Task: estimate the DFT (r2SCAN) result for the (104) surface of Hf5Ru3 in P4/mmm.
Answer: surface energy γ 2.16 J/m^2

Task: estimate the DFT (r2SCAN) result for the (100) face of jeppeite (K2Ti6O13).
Answer: surface energy γ 0.71 J/m^2

Q: What does r²SCAN+rVV10 give for a (01-12)-oriented hexagonal Sb2Te surface?
A: The surface energy γ is 0.46 J/m^2.

Task: estimate the DFT (PBEsol) result for a (21-30)-oriented Cu2 Ga1 Hf1 surface in No. 194.
Answer: surface energy γ 2.08 J/m^2

Task: estimate the DFT (r2SCAN) result for a (102)-oriented Ga4 Ge1 Sb2 Se1 surface in No. 121.
Answer: surface energy γ 0.58 J/m^2

Q: What does DFT (r2SCAN) give for a (10-10)-oriented Al1 N3 Zr4 surface in No. 194?
A: The surface energy γ is 1.78 J/m^2.

Task: estimate the DFT (r2SCAN) result for a (100)-oriented chalcopyrite CdGeP2 surface in No. 122.
Answer: surface energy γ 0.82 J/m^2

Task: estimate the DFT (r2SCAN) result for a (100)-oriented N1 Nd3 Se3 surface in No. 62.
Answer: surface energy γ 0.37 J/m^2

Task: estimate the DFT (r2SCAN) result for the (023) surface of Ti4BeN2 in Cmcm.
Answer: surface energy γ 2.40 J/m^2

Q: What does DFT (r2SCAN) give for a (12-38)-oriented Li1 Rh4 Sc3 surface in No. 166?
A: The surface energy γ is 1.92 J/m^2.

Task: estimate the DFT (r2SCAN) result for a (210)-oriented NaCl-type KH surface.
Answer: surface energy γ 0.27 J/m^2

Q: What does r²SCAN+rVV10 give for a (105)-oriented Ge1 O8 Zr3 surface in No. 121?
A: The surface energy γ is 1.83 J/m^2.